SrGa4O7 (C2/c) by r²SCAN -> electronic dielectric permittivity εel (r2SCAN meta-GGA) 3.12